First-principles data

[HSE06 on r2SCAN geometries] AlP:C (F-43m, [C] = 1.5×10²¹ cm⁻³, 6.25% of the P sublattice), regularly spaced neutral dopants, constrained to the pristine r2SCAN cell, no SO coupling (remark: not checked against measurements): Fermi energy measured down from the top of the valence band in the dopant-free host with as many holes and a uniform neutralizing background = 0.219 eV
[r2SCAN with semicore states] amorphous Ga-Zn oxide (Ga:Zn = 2:1), Ga atom (bonded to 5 O at 1.83 to 2.18 Å), defect-free, quenched sample 5 (remark: such values missed their lab check; a learned potential made the glass; the sign means little, as η is near 1): ⁷¹Ga QCC (C_Q) = 19.7 MHz
[DD-PBE0 on HSE06 geometries] wurtzite GaN in P63mc, As on N's site next to interstitial H, charge 0, spin 1/2, about Cs symmetry, nucleus: Ga with 1 H at 1.82 Å and 3 N at 1.96 to 1.97 Å, with the most spin (remark: this charge is never the stable one): e²qQ/h for ⁶⁹Ga = 16.2 MHz, spin-up minus spin-down electron count in the atom's Voronoi cell = 0.237 electrons
[r2SCAN on r2SCAN+rVV10 geometries] hydroxylated α-cristobalite SiO2(101) (single silanols, 4.9 OH/nm²), Sb atom (in C5H14OSbSeSi; bonded to O and Se, and to O of the surface) of the adsorbed product of the step O-Sb(OEt)2* + Se(SiMe3)2 → O-Sb(OEt)(Se(SiMe3))* + SiMe3(OEt) (earlier: Sb(OEt)3 binds at O-H and loses OEt as EtOH), 0.61 nm⁻² coverage (remark: the product may have lower forms): Q_Bader of Sb (ground state) = 1.63 e
[optB86b-vdW on r2SCAN geometries] cubic NiSi2 in Fm-3m, cubic, solute Sn atoms, chemical-potential range limited by precipitation of the pure elements or by vacancies forming spontaneously, without other compounds as competing phases (remark: not checked against measurements): equilibrium activation energy for diffusion by the interstitial mechanism, relative to its most stable site (Ni-rich limit) = 5.95 eV, equilibrium activation energy for diffusion by the interstitial mechanism, relative to its most stable site (Si-rich limit) = 5.46 eV
[rev-vdW-DF2] the reaction SiI* → I* + Si* on Si/Ti-terminated C54-TiSi2(131) (axes a < b < c) (remark: this method missed its lab check; no saddle was found on the path): barrier along the proposed path, relative to the adsorbed reactant = 0.00 eV
[DFT (r2SCAN)] monoclinic ZrO2, C_{O}–Si_{Zr} pair, lowest-energy configuration for each charge state (remark: not checked against measurements): (+3/+2) thermodynamic transition level above the valence band edge = 2.07 eV, pressure coefficient of the (+3/+2) transition level relative to the valence band maximum = -14 meV/GPa, pressure coefficient of the depth of the (+3/+2) charge transition level below the conduction band edge = 15 meV/GPa
[r2SCAN on HSE06 geometries] rutile SnO2 in P42/mnm, Ru on Sn's site, charge +1, spin 3/2, about D2h symmetry, nucleus: O with 3 Sn at 2.06 to 2.07 Å, 4.25 Å from the atom with the most spin, mean of 8 alike: nuclear quadrupole coupling constant of ¹⁷O = 6.39 MHz, spin-up minus spin-down electron count in the atom's Voronoi cell = 0.004 electrons